Calculated properties

Task: estimate the r²SCAN result for La₁₂Ni₆Sb (lanthanum nickel antimonide) in Im3̄, No. 204.
Answer: energy of formation -0.35 eV per atom

Q: What does r²SCAN give for Ca₂Pt₇HgP₃ (calcium platinum mercury phosphide) in I4̄m2, No. 119?
A: The energy of formation is -0.84 eV per atom.

Q: What does r²SCAN give for CsPrTa₂O₇ (cesium praseodymium tantalum oxide) in P4/mmm, No. 123?
A: The energy of formation is -3.17 eV per atom.

Q: What does r²SCAN+U give for SrLaCoO₄ (strontium lanthanum cobalt oxide) in I4mm, No. 107?
A: The energy of formation is -2.72 eV per atom.